Computed values

In3GeO6 (Cmc21)
functional: r²SCAN
electric field gradient (EFG) V$_{zz}$ at germanium nuclei: 5.95 ×10²¹ V/m²
η$_Q$(Ge): 0.34
Ge quadrupolar coupling magnitude: 28.2 MHz
maximum germanium nuclear quadrupole resonance (NQR) frequency: 4.65 MHz